First-principles data

* BAl2As3 (space group Imm2): DFT-PBEsol density 4.099 g/cm³, mean distance to the nearest neighbour 2.215 Å, lattice constant a 3.757 Å, lattice constant b 11.42 Å, lattice constant c 5.468 Å, mean distance from the B site to its 4 nearest neighbours 2.139 Å
* zinc-blende ZnS (space group F-43m), -3% biaxial strain in the (001) plane: DFT-PBEsol density 4.334 g/cm³, mean distance to the nearest neighbour 2.300 Å, shortest distance from S to its first shell of neighbours 2.300 Å, longest distance from S to its first shell of neighbours 2.300 Å; vs observed: unstrained ZnS (sphalerite, F-43m): density = 4.1 g/cm³